Computed values

| Crystal | Space group | System | Method | Remark | Result |
|---|---|---|---|---|---|
| Sm4TaN5(100) surface | #12 | - | r2SCAN | - | vacuum work function 3.12 eV |
| Te2Se | #5 | temperature: 300 | Boltzmann equation in r2SCAN+rVV10 | - | κl,avg (300 K, phonon BTE, r2SCAN) 1.76 W/m-K; lattice thermal conductivity along the least conductive direction at 300 K (BTE, r2SCAN) 0.98 W/m-K; κL anisotropy (max/min) at 300 K from the r²SCAN phonon BTE 2.90; average relative linewidth ⟨Γ/ω⟩ at 300 K from the r2SCAN phonon Boltzmann equation 2.30 %; fraction of the phonon thermal conductivity carried by interband tunneling at 300 K (r2SCAN BTE) 2.37 % |
| Y7ZrW4N16 | #166 | - | r2SCAN | the magnetic order is undecided | magnetic moment per atom 0.04 μ_B/atom |
| Ta3Ir4In2Sb3 | #215 | - | r2SCAN+rVV10 | - | elastic shear modulus 69 GPa; Young's modulus (Y) 183 GPa |